Simulation summary

1/3[2-1-10](0001) slip in silicon carbide [P6₃mc, no. 186] (4H polytype, shuffle set, p = 2×10²⁰ cm⁻³) was studied in LDA on r²SCAN geometries (remark: not checked against measurements), where its unstable stacking-fault energy, relaxed only along the normal equals 3985 mJ/m².